{"formula": "L12 Mg3In", "sg": "Pm-3m", "xc": "WC", "N(E) within ~0.2 eV of E_F [states/eV per atom]": 0.402, "mean carrier speed at the Fermi energy [10⁵ m/s]": 10.57}
{"formula": "hafnium zinc gallium oxide (Hf4ZnGaO2)", "sg": "P-6m2", "xc": "SOGGA11", "N(E) within ~0.2 eV of E_F [states/eV per atom]": 0.636}
{"formula": "Sr-Zn-In-Al compound SrZnInAl2", "sg": "Imm2", "xc": "N12", "N(E) within ~0.2 eV of E_F [states/eV per atom]": 0.209}
{"formula": "Zr2MoSe3Te3", "sg": "Cm", "xc": "DFT-LDA", "remark": "not the ground state", "N(E) within ~0.2 eV of E_F [states/eV per atom]": 0.660, "spin polarization near the Fermi level [%]": 27.71, "largest single-site spin moment (m_max) [μB]": 0.939}
{"formula": "Ga2In3AsSb4", "sg": "R3m", "xc": "TPSS", "N(E) within ~0.2 eV of E_F [states/eV per atom]": 0.036}
{"formula": "tantalum tungsten molybdenum arsenide (TaW2MoAs4)", "sg": "Pmm2", "case": "on the lattice of TaW2MoP4", "xc": "vdW-DF2", "N(E) within ~0.2 eV of E_F [states/eV per atom]": 0.536}
{"formula": "Rh-Pt-Zn compound RhPt3Zn4", "sg": "P4/mmm", "case": "+3% shear strain between [100] and [001]", "xc": "HSE06 hybrid DFT", "N(E) within ~0.2 eV of E_F [states/eV per atom]": 0.135, "energy difference ΔE with respect to the unstrained lattice [meV/atom]": 4.412, "shear stress τ [GPa]": 3.296}
{"formula": "HfTiSe4", "sg": "P2/m", "case": "-2% biaxial strain in the (100) plane", "xc": "DFT-LDA", "N(E) within ~0.2 eV of E_F [states/eV per atom]": 0.271, "energy difference ΔE with respect to the unstrained lattice [meV/atom]": 8.201, "average in-plane stress (tensile positive) [GPa]": -2.992}
{"formula": "molybdenum ruthenium iridium oxide (MoRuIrO6)", "sg": "P3m1", "case": "+0.5% biaxial strain in the (0001) plane", "xc": "revTPSS", "N(E) within ~0.2 eV of E_F [states/eV per atom]": 0.256, "spin polarization near the Fermi level [%]": -1.14, "largest single-site spin moment (m_max) [μB]": 1.648}
{"formula": "calcium iron silver oxide (Ca2FeAgO6)", "sg": "R-3", "case": "on the lattice of Sr2FeAgO6", "xc": "PBEsol+SOC", "N(E) within ~0.2 eV of E_F [states/eV per atom]": 0.484, "largest single-site spin moment (m_max) [μB]": 2.405, "maximum absolute local orbital moment [μB]": 0.013}
{"formula": "Fe-Pt-In compound FePt2In", "sg": "P4/mmm", "xc": "SOGGA", "remark": "not the ground state", "N(E) within ~0.2 eV of E_F [states/eV per atom]": 0.657, "mean carrier speed at the Fermi energy [10⁵ m/s]": 4.189, "spin polarization near the Fermi level [%]": -55.47, "largest single-site spin moment (m_max) [μB]": 2.929}
{"formula": "La-Zn-Sn compound LaZnSn2", "sg": "P4/nmm", "case": "on the lattice of YZnSn2", "xc": "PBEsol+U+SOC", "N(E) within ~0.2 eV of E_F [states/eV per atom]": 0.386}
{"formula": "Zr-Ta-Nb compound ZrTaNb", "sg": "I4mm", "xc": "AM05", "N(E) within ~0.2 eV of E_F [states/eV per atom]": 1.419, "mean carrier speed at the Fermi energy [10⁵ m/s]": 3.508}
{"formula": "Si7C", "sg": "P-4m2", "case": "at 10 GPa", "xc": "HSE06 hybrid DFT", "N(E) within ~0.2 eV of E_F [states/eV per atom]": 0.015}
{"formula": "In4GeS3", "sg": "I4/mmm", "xc": "r²SCAN-L", "N(E) within ~0.2 eV of E_F [states/eV per atom]": 0.263}
{"formula": "Li3Tl", "sg": "Fm-3m", "case": "at 4.5 GPa", "xc": "rVV10", "N(E) within ~0.2 eV of E_F [states/eV per atom]": 0.357, "mean carrier speed at the Fermi energy [10⁵ m/s]": 9.001}